DFT results

beta-MgMoO4 [C2/m]
functional: G₀W₀@r2SCAN, before the exciton
calculated QP gap E$_g$ (G₀W₀, no e–h interaction): 6.50 eV

CdGe2O5 [P-1]
functional: G₀W₀@r2SCAN, before the exciton
calculated QP gap E$_g$ (G₀W₀, no e–h interaction): 4.27 eV

tetragonal O$_4$Sn$_2$Ti [P4$_2$/mbc]
functional: G₀W₀@r2SCAN, before the exciton
calculated QP gap E$_g$ (G₀W₀, no e–h interaction): 2.47 eV

monoclinic AgCa$_2$O$_6$Ta [P2$_1$/m]
functional: G₀W₀@r2SCAN, before the exciton
calculated QP gap E$_g$ (G₀W₀, no e–h interaction): 1.98 eV

orthorhombic AlN$_2$Y [Pmc2$_1$]
functional: G₀W₀@r2SCAN, before the exciton
calculated QP gap E$_g$ (G₀W₀, no e–h interaction): 2.88 eV

monoclinic BeLiN [P2$_1$/c]
functional: G₀W₀@r2SCAN, before the exciton
calculated QP gap E$_g$ (G₀W₀, no e–h interaction): 4.72 eV

orthorhombic N$_3$VZn$_2$ [Cmc2$_1$]
functional: G₀W₀@r2SCAN, before the exciton
calculated QP gap E$_g$ (G₀W₀, no e–h interaction): 2.37 eV

MgCd4O5 [I-4]
functional: G₀W₀@r2SCAN, before the exciton
calculated QP gap E$_g$ (G₀W₀, no e–h interaction): 1.67 eV

β-lithium gallium oxide
functional: G₀W₀@r2SCAN, before the exciton
calculated QP gap E$_g$ (G₀W₀, no e–h interaction): 6.20 eV

orthorhombic CaSnSr [Pnma]
functional: G₀W₀@r2SCAN, before the exciton
calculated QP gap E$_g$ (G₀W₀, no e–h interaction): 0.84 eV

orthorhombic calcium scandate [Pnma]
functional: G₀W₀@r2SCAN, before the exciton
calculated QP gap E$_g$ (G₀W₀, no e–h interaction): 6.08 eV

orthorhombic calcium titanium oxide
functional: G₀W₀@r2SCAN, before the exciton
calculated QP gap E$_g$ (G₀W₀, no e–h interaction): 4.26 eV

hexagonal BaO$_4$Sn$_3$ [P$\bar{6}$2c]
functional: G₀W₀@r2SCAN, before the exciton
calculated QP gap E$_g$ (G₀W₀, no e–h interaction): 3.11 eV

monoclinic BKO$_8$P$_2$Pb [Cc]
functional: G₀W₀@r2SCAN, before the exciton
calculated QP gap E$_g$ (G₀W₀, no e–h interaction): 7.62 eV

monoclinic Al$_4$O$_{15}$Sr$_6$Y$_2$ [C2]
functional: G₀W₀@r2SCAN, before the exciton
calculated QP gap E$_g$ (G₀W₀, no e–h interaction): 6.63 eV

orthorhombic CaO$_6$SnTi$_2$ [Amm2]
functional: G₀W₀@r2SCAN, before the exciton
calculated QP gap E$_g$ (G₀W₀, no e–h interaction): 3.57 eV